First-principles data

Task: estimate the harmonic transition-state theory on optB88-vdW//rev-vdW-DF2 result for the reaction of adsorbed NH3 with adsorbed Cl to form adsorbed NH2 and HCl on the Si-terminated (210) surface of TiSi (lattice constants b < c < a) (remark: the same calculation in rev-vdW-DF2 missed its lab check on barriers; a lower minimum lies just before the saddle).
Answer: lg(kf/s⁻¹) at 200 °C, site-normalised, unit coverages -3.9, lg(kf/s⁻¹) at 300 °C, site-normalised, unit coverages -0.9 and lg(kf/s⁻¹) at 400 °C, site-normalised, unit coverages 1.2

Q: What does DFT-HSE06 give for Au on a lattice site (AuSi) in diamond cubic silicon in Fd-3m (most favourable atomic arrangement for each defect charge) (remark: the spin is unsure)?
A: The lowest eigenvalue of the elastic dipole tensor in charge state 0 (positive for lattice expansion) is -5.4 eV, the middle principal value of the elastic dipole tensor Pij at q = 0 (positive = expands the crystal) is 0.8 eV and the elastic dipole tensor, max. principal value (q = 0, > 0 for expansion) is 9.2 eV.

Q: What does ωB97M-V//r2SCAN+rVV10 give for the SiH4/monoclinic WO3(001) adsorption system, bare surface (adsorbed as the whole molecule, 0.92 per square nanometre) (remark: not checked against measurements; at best metastable, as a reacted form is lower in r2SCAN+rVV10)?
A: The adsorption energy, defined as E(adsorbate/surface) − E(surface) − E(free adsorbate) is -0.48 eV.

Task: estimate the B2GP-PLYP-D3(BJ)//ωB97X-D3(BJ) result for the gas-phase dissociative ionization e⁻ + AlMe2(NSi2H6) → AlMe(NSi2H6) + CH3⁺ + 2 e⁻ (remark: not checked against measurements).
Answer: minimum energy thermochemically required for the reaction at 0 K 13.27 eV

Task: estimate the DFT-r2SCAN result for InP in F-43m (in uniaxial strain normal to (110), lateral lattice held).
Answer: normal stress σ along the in-plane [001] direction at the highest point of the stress-strain curve (σ > 0 in tension) 5.73 GPa, tension-positive in-plane direct stress at right angles to [001] at the highest stress reached 2.55 GPa, shortest In–P bond length at peak stress among bonds present in the unstrained crystal 2.59 Å and longest In-P distance at maximum stress among pairs that are neighbours in the undeformed lattice 2.95 Å

Task: estimate the r2SCAN on HSE06 geometries result for P on O's site in MgO in Fm-3m (charge +1, spin 1, about D3d symmetry).
Answer: summed spin population Σρ(Mg) 0.23 electrons, summed spin population Σρ(O) 0.64 electrons and summed spin population Σρ(P) 1.13 electrons

Task: estimate the DFT-HSE06 result for a single O2 molecule in an interstitial position in amorphous Ga2O3 (at the edge of a void, where it stays an S = 1 O2 molecule at net charge 0, neither O attached to a metal atom) (remark: a learned potential made the glass; not checked against measurements, and a related check on crystals missed; one site in one model).
Answer: (0/2-) thermodynamic transition level below the conduction band edge 1.13 eV, (0/-) thermodynamic transition level below the conduction band edge 1.14 eV and (-/2-) thermodynamic transition level below the conduction band edge 1.11 eV

Task: estimate the transition-state theory on r2SCAN+rVV10 result for Mo(CO)6 adsorbed on a full inhibitor layer of benzenethiol (bound by PhSH → C6H5* + S* + ½ H2; 2.0 per nm²), less one molecule per cell, on bare Mo(110) (1.54 nm² cell, gas at 10 Pa) (remark: not checked against measurements; the adsorbed molecule has taken so much charge that it has all but reacted; with estimated vibrations).
Answer: log10(equilibrium coverage) of the molecularly adsorbed species at 250 °C, as a fraction of sites and with reactions neglected 0.0

Q: What does HSE06 ΔSCF on r2SCAN+rVV10 geometries give for a Ge atom (bonded to 2 H, and to O of the surface) of intact adsorbed GeH2 on hydroxylated α-Al2O3(0001) termination with 15.3 μ-OH/nm² (at a coverage of 0.73/nm²) (remark: not checked against measurements; a 3p hole stands in for the 3d one)?
A: The shift in Ge 3d5/2 core ionisation energy relative to germanium attached to 2 H in GeH2 gas is -3.47 eV.

Q: What does PBEsol ΔSCF on r2SCAN geometries give for an interstitial H atom (H(i)) in tetragonal HfSiO4 (hafnium silicate) in I4_1/amd (charge -1, atom: Hf with 8 O at 2.11 to 2.28 Å, 4.1 Å from the defect) (remark: such values missed their lab check, which had only other elements; the frozen core may make Hf's shifts 10 to 20% too large)?
A: The binding-energy shift of the Hf 4f photoemission peak from its position in the defect-free material is -0.53 eV.

Task: estimate the PBE0-D3(BJ) result for gaseous Zr(tBu)4.
Answer: permanent dipole moment 0.00 D, HOMO energy level -6.26 eV, calculated E_LUMO − E_HOMO 5.38 eV, ZPE correction to the electronic energy 1256.3 kJ mol⁻¹, standard-state entropy at 298 K 704 J/(mol K) and harmonic wavenumber of the strongest infrared band 2980 cm⁻¹

Task: estimate the r2SCAN-D4//PBE0-D3(BJ) result for the gas-phase reaction Pb(NEt2)2 → Pb(NHEt)(NEt2) + C2H4 (remark: not checked against measurements).
Answer: Δ‡H at 298 K (one step) 222.2 kJ mol⁻¹

Task: estimate the r2SCAN+rVV10 result for the reaction Si2H6(g) → SiH3* + SiH3* (dissociative adsorption) at the two atoms of one dimer (bare Si and bare Si) on Si(001)-(2×1) with spectator H adatoms and a single Sb atom buried directly below the reaction site (2.36 nm² surface cell) (remark: this method missed its lab check on barriers; a lower path may exist).
Answer: activation energy with respect to the adsorbed reactant 1.40 eV, transition state energy with respect to the isolated reactants 0.99 eV, barrier for the reverse reaction 2.70 eV and Ea,overall (largest energy increase from any state to a later one) 1.40 eV

Q: What does rev-vdW-DF2 give for the CH2C(CH)O + O → CHC(CH)O + OH reaction with all species adsorbed on Ru(10-15) (remark: not checked against measurements)?
A: The reaction energy for separately adsorbed reactants and products is 0.43 eV.

Task: estimate the PBE0-D3(BJ)//ωB97X-D3(BJ) result for gaseous Mo(CO)2(NO)⁻ (singlet, anion of: dicarbonyl(nitrosyl)molybdenum).
Answer: ΔE_elec(triplet − singlet) 0.16 eV

Q: What does DFT-HSE06 give for t-HfO2:Mg (P42/nmc) with 3.12% Mg on the cation sublattice and 1.56% charge-compensating V_O on the O sublattice (fully relaxed Hf31MgO63 supercell, one special quasi-random structure) (remark: the same calculation in r2SCAN+rVV10 missed its lab check; the tetragonal cell is distorted, and is tetragonal only on average; the cell is held, and may deform if free; linear only in small fields)?
A: The average clamped static dielectric constant is 53.3, the lowest principal clamped static permittivity ε^S is 19.2, the middle eigenvalue of the static dielectric tensor at fixed strain is 52.8 and the highest principal component of the static clamped-strain permittivity is 88.0.

Task: estimate the ωB97M-V//ωB97X-D3(BJ) result for gas-phase dissociative attachment (e + Ga(NCO)2 → NCO⁻ + Ga(NCO)) (remark: not checked against measurements).
Answer: minimum energy thermochemically required for the reaction at 0 K -1.54 eV

Q: What does r2SCAN+rVV10 give for a shorted capacitor of wurtzite Al0.67Sc0.33N (0001) on Pt(111) and under Ti-ended TiN(111) (8 cation planes thick, ordered alloy with zigzag chains of the rarer cation, fcc Pt and rock-salt TiN strained to fit the film, abrupt single-domain model) (remark: not checked against measurements; the top electrode is strained by up to 5.6%; such voltages were far off in lab checks, mostly with the wrong sign)?
A: The built-in potential difference at zero D field (electron SBH, top minus bottom) is -0.80 V.

Q: What does transition-state theory on optB88-vdW//r2SCAN+rVV10 give for the reaction [C2H3O2]* + Hf(MeCp)2Me(OMe) → Me* + [C2H3O2]Hf(MeCp)2(OMe)* (Hf(MeCp)2Me(OMe) = methoxo(methyl)bis(methylcyclopentadienyl)hafnium) at a full inhibitor layer of acetic acid (bound by AcOH + OH* → C2H3O2* + H2O; 6.7 per nm²) on amorphous HfO2 with 6.7 OH per nm² (1.19 nm² cell, gas at 10 Pa) (remark: not checked against measurements; one patch of a glass that a learned potential made; other bonds change too; the product can fall back, so it assumes a further step that takes 1 s; with estimated vibrations)?
A: The log10 of net reaction events per site per second at 150 °C, disregarding competing reactions is -25.5, the log10 of net reaction events per site per second at 250 °C, disregarding competing reactions is -23.9 and the log10 of net reaction events per site per second at 350 °C, disregarding competing reactions is -22.8.

Task: estimate the r2SCAN+rVV10 result for polar orthorhombic HfO2 (space group 29) with cation-site Al at 6.25% and compensating O vacancies on 1.56% of the O sublattice ((001) film, 0% biaxial strain, one Hf30Al2O63 SQS, lowest-barrier unconstrained switching path found, 32 f.u.).
Answer: volume per cation at the transition state 33.09 Å³ and calculated band gap (at the transition state) 4.12 eV

Q: What does LAK + Boltzmann transport with a constant mean free path give for MgCu2-type SrAl2 in Fd-3m (after r2SCAN structural relaxation) (remark: not checked against measurements)?
A: The orbital MR (B ⊥ I, Bλ = 100 T nm, three-axis average) is 1.3 %, the orbital MR (B ⊥ I, Bλ = 1000 T nm, three-axis average) is 43 %, the longitudinal orbital magnetoresistance Δρ/ρ at Bℓ = 100 T nm, averaged over three axes is 0.46 % and the longitudinal orbital magnetoresistance Δρ/ρ at Bℓ = 1000 T nm, averaged over three axes is 9.2 %.

Task: estimate the r2SCAN with spin–orbit coupling + Boltzmann transport with a constant mean free path result for tetragonal LuNi4As2 in P4_2/mnm (after r2SCAN structural relaxation) (remark: the same calculation in r2SCAN missed its lab check; the mean Hall coefficient's sign depends on the scattering that is assumed; so anisotropic that a polycrystal's value can lie far from the mean).
Answer: normal Hall coefficient at 295 K (low field along a, negative for n-type conduction) -2.74 ×10⁻¹⁰ m³/C, initial slope dρ_H/dB of the ordinary Hall resistivity at 295 K for B ∥ c (negative if electron-like) -0.369 ×10⁻¹⁰ m³/C and direction-averaged ordinary low-field Hall coefficient RH at 295 K (negative for electrons) -1.95 ×10⁻¹⁰ m³/C

Task: estimate the r2SCAN on r2SCAN+rVV10 geometries result for a Cl atom (bonded to Si, and to Ti of the surface; one of 4 alike) of intact adsorbed SiCl4 on bare TiN(100) (coverage 0.86 per nm²) (remark: at best metastable, as a reacted form is lower).
Answer: Q_Bader of Cl (ground state) -0.73 e, Bader atomic charge q(Cl) in the core-hole final state, hole charge counted -0.09 e and number of electrons gained by the adsorbate on core-hole formation from Bader analysis, which overestimates the charge transfer 0.76

Q: What does r2SCAN+rVV10 give for 1T-SnS2 monolayer, free-standing, with one top-side S point vacancy and one Ni atom (adsorbed from below) (remark: this method missed its lab check)?
A: The out-of-plane position relative to the sheet center plane is -1.82 Å.

Task: estimate the PBEsol on rescaled r2SCAN geometries result for a free-standing 0.59 nm thick (001) film of NbAs in I41md (4 atomic layers, unlike faces with the top one Nb-terminated, with 8.3 Cl atoms/nm² adsorbed in an ordered layer on the top face) (remark: this method missed its lab check on elements' work functions).
Answer: average work function of the top and bottom surfaces 5.16 eV

Task: estimate the HSE06 on r2SCAN+rVV10 geometries result for polar orthorhombic ZrO2 (space group 29) with cation-site Al at 6.25% and compensating O vacancies on 1.56% of the O sublattice ((111) film with εxx = εyy = 0% in the film plane, one Zr30Al2O63 SQS supercell, all polar units switched together via the tetragonal phase) (remark: not checked against measurements; the reversed state isn't stable).
Answer: barrier toward the tetragonal phase 12.0 meV per formula unit

Q: What does DFT-r2SCAN give for a F-on-O substitution (FO) in zircon-type ZrSiO4 (charge state +1) (remark: such values missed their lab check, which had only other elements)?
A: The ΔEB(Zr 3d) w.r.t. perfect bulk (initial-state approx., 1 atom, 2.3 Å from defect center) is 0.53 eV and the ΔEB(Zr 3d) w.r.t. perfect bulk (initial-state approx., 1 atom, 2.5 Å from defect center) is 0.48 eV.

Task: estimate the CCSD(T) with measured sublimation enthalpies and rev-vdW-DF2's formation energy of the solid result for the reaction Ni(dmap)2(g) + SiH4(g) → NiSi(s) + 2 CH3N(CH3)CH2C(CH3)O(g) + 3 H2(g) (dmap: 1-dimethylamino-2-propoxide).
Answer: ΔrH(298 K) 0.15 eV

Q: What does r2SCAN+rVV10 give for SiI4 adsorbed on bare Cu(111) (coverage 1.14 per nm², reacted: split into SiI (on Cu) and 3 × I (on Cu), 3 I-Si bonds opened) (remark: this method missed its lab check)?
A: The reactive adsorption energy E_ads vs. gas-phase adsorbate (more negative = stronger binding) is -4.54 eV.

Q: What does DFT (LDA) give for wurtzite-structure AlN with 41.7% of its cation sites occupied by Er (fully relaxed Al28Er20N48 supercell, one special quasi-random structure) (remark: the same calculation in r2SCAN+rVV10 missed its lab check)?
A: The piezoelectric coupling coefficient kt^2 is 19.8 %.

Q: What does ωB97M-V/SMD//B3LYP-D4 give for silicon nitride Si-N hydrolysis (aqueous, H2PO4⁻-assisted, cluster model Si(NH2)3-NH2) (3 extra explicit H2O, [etchant] = 1 M, associative pathway) (remark: this method missed its lab check; ωB97M-V's Si-N barriers are far below those from measured etch rates)?
A: The Δ‡G at 25 °C (greatest increase from the reactants or any preceding local minimum, counting those off the path) is 69.7 kJ mol⁻¹ and the base-10 logarithm of the per-bond Eyring rate in s⁻¹ at 25 °C and an etchant concentration of 1 mol L⁻¹ is 0.6.

Task: estimate the B2GP-PLYP-D3(BJ)//ωB97X-D3(BJ) result for the gas-phase DI process e⁻ + Pb(OH)4 → 2e⁻ + Pb(OH)3⁺ + OH (remark: not checked against measurements).
Answer: minimum energy thermochemically required for the reaction at 0 K 11.13 eV